- tetragonal ordered InP0.6As0.4 [I-4m2, No. 119]: PET-OMat-S (machine-learned potential) frequency of the lowest Γ-point optical mode (negative values denote imaginary frequencies) 46.34 cm^-1